DFT results

Q: What does r²SCAN give for InSO3H [P-1, #2] (remark: doubtful)?
A: The orientationally averaged effective hole mass (harmonic average) is 1.841 m_e.

Q: What does PBEsol give for Rb$_{2}$CuAuBr$_{6}$ [I4/mmm, no. 139]?
A: The orientationally averaged effective hole mass (harmonic average) is 0.223 m_e.